Simulation summary

| crystal | symmetry | case | method | remark | result |
|---|---|---|---|---|---|
| (001)-oriented LaPdSn surface | Pnma | 4.0 Å film | r²SCAN | - | mean distance to the nearest neighbour 2.707 Å; distance between the film's outermost nuclei 2.821 Å; shortest distance between two atoms 2.660 Å |
| (010)-oriented LaAsP surface | P2_1/c | 13.4 Å film | HSE06 | - | calculated band gap 0.00 eV |
| Sr3SbO6 | R-3 | K substituting for Sr (site 1 of 2), 1 in 12 | r²SCAN | - | lattice constant a 6.055 Å; lattice constant c 14.72 Å; mean distance from the doped site to its 6 nearest neighbours 2.632 Å; change in volume per atom 0.839 % |
| In7NAs6 | R3m | neutral In vacancy (site 2 of 7), 42-atom cell | HSE06 | doubtful: the cell isn't fully relaxed | calculated widest gap near the Fermi level 0.225 eV; calculated gap between filled and empty levels 0.225 eV; net spin moment of the cell 3 μB; largest spin moment on one atom 0.770 μB |
| ZrIrRhIn | I-4m2 | neutral Rh-on-Zr antisite, 32-atom cell | HSE06 | - | density of states within about 0.4 eV of the Fermi level 0.254 states/eV per atom |
| Cs2Sr4BiSbO10 | C2/m | - | r²SCAN | - | median energy of the optical transitions 8.937 eV; energy of mixing from CsSr2BiO5 and CsSr2SbO5 in the Immm structure 0.287 meV/atom |
| (001)-oriented tungsten digermanide surface | Pnma | 12.8 Å film | r²SCAN | - | mean distance to the nearest neighbour 2.584 Å; distance between the film's outermost nuclei 11.15 Å; shortest distance between two atoms 2.524 Å |
| ZrTiSi | P31m | neutral Si vacancy (next to 6 Ti and 3 Zr), 27-atom cell | r²SCAN-L | - | density of states within about 0.4 eV of the Fermi level 0.915 states/eV per atom |